According to r2SCAN meta-GGA, YAuAl4Si2 [No. 166] has a main component V_zz of the EFG tensor at Au of 7.64 ×10²¹ V/m², a η of the EFG at Au of 0.00, an unsigned quadrupole coupling constant (QCC) of Au of 101 MHz and a highest nuclear quadrupole resonance frequency of gold of 50.5 MHz.

At the r2SCAN+rVV10 level, BaAu2AlSe4 [I222] shows a main component V_zz of the EFG tensor at Au of -21.8 ×10²¹ V/m² and a η of the EFG at Au of 0.12.